Computed values

* Al4Ag3 (space group R-3m): r2SCAN+D4, for its lowest face surface formation energy per unit area 0.97 J/m^2, work function 4.26 eV
* CuIn3Sb2Te2 (space group P-4m2): HSE06+D3 theoretical Eg^dir 0.72 eV, theoretical band gap including spin-orbit coupling 0.48 eV, mass density 6.04 g/cm^3, ΔE vs. competing phases 14 meV atom⁻¹